Calculated properties

Hf$_3$Ni$_3$Sb$_4$ in I$\bar{4}$3d
functional: r2SCAN+rVV10
formation energy: -0.63 eV per atom

La$_2$LuZr$_4$S$_{10}$ in Cmcm
functional: r2SCAN
formation energy: -2.06 eV per atom

La$_3$ScO$_6$ in R$\bar{3}$
functional: HSE06
formation energy: -3.57 eV per atom

TiGe in Pnma
functional: PBEsol
formation energy: -0.67 eV per atom